Computed values

1. rock-salt ScN, (110) in-plane biaxial strain of -0.75%: PET-OMAD-S (machine-learned potential) energy relative to the unstrained structure 1.860 meV atom⁻¹, direction-averaged in-plane stress σ$_{ip}$ (positive for tension) -3.541 GPa